DFT results

PBE0 predicts that spinel magnesium orthogermanate has a calculated max. energy gap near E$_{F}$ of 5.997 eV and a calculated E$_{LUMO}$ − E$_{HOMO}$ of 5.997 eV. In the lab, Mg2GeO4 (spinel, Fd-3m) shows an optical gap of 5.1 eV (film, spectroscopic ellipsometry).
DFT-HSE06 gives neutral Vac$_{\mathrm{Pd}}$ in Ti$_{6}$PdAu (Pm-3) (32-atom cell) an average DOS within approximately ±0.4 eV of the Fermi level of 0.709 states/eV per atom.
r2SCAN+SOC gives Ca$_{5}$LaAg$_{4}$Ga$_{2}$ (I4mm) (far pair) an average DOS within approximately ±0.4 eV of the Fermi level of 0.626 states/eV per atom.
DFT-PBEsol predicts that CsLi$_{2}$Sb (Pmmn) has a ΔH$_{f}$ of -0.59 eV per atom.
DFT-PBEsol predicts that a neutral Zn vacancy in Rb2SnZn2Te4 (P-1) (27-atom cell) has a calculated max. energy gap near E$_{F}$ of 0.843 eV and a calculated E$_{LUMO}$ − E$_{HOMO}$ of 0.000 eV.
rSCAN predicts that neutral Vac$_{\mathrm{S}}$ (site 3 of 3) in ordered HfS$_{1.5}$Se$_{0.5}$ (P3m1) (24-atom cell) (remark: doubtful: the moment doesn't fit the electron count, so bands are partly filled on this k-mesh) has a net spin magnetization integrated over the cell of 1.072 μB and a maximum spin magnetic moment on a single atom of 0.139 μB.
DFT-r2SCAN gives a (001) film of Ir2RhAl8 (about 11 Å thick (on the ordered crystal's own axes)) an average DOS within approximately ±0.2 eV of the Fermi level of 0.304 states/eV per atom.
r2SCAN+SOC predicts that SrMg$_{2}$AuGa (I4mm) has a ΔH$_{f}$ of -0.52 eV per atom.
DFT-HSE06 gives the (010) face of RaS$_{2}$ (C2/c) (4.8 Å film) a CBM depth below vacuum of 2.69 eV.
DFT-PBEsol predicts that neutral Vac$_{\mathrm{In}}$ (site 2 of 2) in ordered In$_{0.75}$Al$_{0.25}$As (Amm2) (32-atom cell, from the pure elements) has a ΔE$_{f}$ of 3.08 eV.
optB88-vdW gives neutral Zn$_{\mathrm{Ag}}$ in BaAgZn$_{2}$ (R3m) (32-atom cell, from the pure elements) (remark: doubtful: it includes the strain energy of another functional's geometry) a ΔE$_{f}$ of -0.06 eV.
DFT-PBEsol predicts that the (110) face of B2 DyCd (7.9 Å film) has a WF of 3.46 eV.
HSE06+D3 gives a 2D sheet of gallium monotelluride (R-3m) (2 layers) a CBM depth below vacuum of 3.73 eV.
PBEsol+SOC predicts that the (11-20) face of KGdS$_{2}$ (R-3m) (4.0 Å film) has a VBM depth below vacuum of 5.05 eV.
BEEF-vdW predicts that Sb$_{\mathrm{Sn}}$ in In$_{3}$Sn (I4/mmm) (1 in 8) (remark: doubtful) has an average DOS within approximately ±0.4 eV of the Fermi level of 0.421 states/eV per atom.
DFT-r2SCAN gives neutral Vac$_{\mathrm{Ir}}$ (site 1 of 3) in Ir$_{3}$PtGe$_{4}$ (Pm) (32-atom cell) an average outward movement of the atoms coordinating the defect site of -0.053 Å and a maximum host-atom displacement of 0.218 Å.
rev-vdW-DF2 predicts that RhSeI (P2$_{1}$/m) has a min. optical phonon freq. at Γ (imag. as negative) of 86.04 cm⁻¹.
optB88-vdW predicts that neutral Y$_{\mathrm{In}}$ (site 3 of 3) in Y$_{3}$Sc$_{2}$In$_{3}$N$_{8}$ (Cm) (32-atom cell, from the pure elements) (remark: doubtful: it includes the strain energy of another functional's geometry) has a ΔE$_{f}$ of -4.27 eV.
PET-OMat-S (machine-learned potential) gives LaFeSi3 (I4mm) a bulk modulus B$_{0}$ of 110 GPa.
DFT-r2SCAN predicts that neutral Pt$_{\mathrm{Te}}$ in a sheet of PtPd$_{2}$Te$_{3}$Se$_{3}$ (36-atom cell, from the pure elements) has a ΔE$_{f}$ of 1.83 eV.
DFT (LDA) predicts that a film, in (10-10) orientation, of Zr$_{3}$C$_{2}$N (about 8 Å thick ({211} on the underlying cubic axes), with Si for the outermost C) has an average DOS within approximately ±0.2 eV of the Fermi level of 0.538 states/eV per atom.
DFT-r2SCAN predicts that a film, in (100) orientation, of YbAu$_{2}$Si$_{2}$ (about 11 Å thick, with Ag for the outermost Au) has a WF of 4.37 eV.
DFT-HSE06 predicts that Ba4SiCl4 (C2/m) has a min. internuclear distance of 3.149 Å.
DFT-r2SCAN gives CaZn4Al2 (I4/mmm) a cell parameter a of 6.783 Å, a c-axis lattice parameter of 5.183 Å, a density of 4.952 g/cc, a ⟨d$_{NN}$⟩ of 2.650 Å and a min. internuclear distance of 2.591 Å.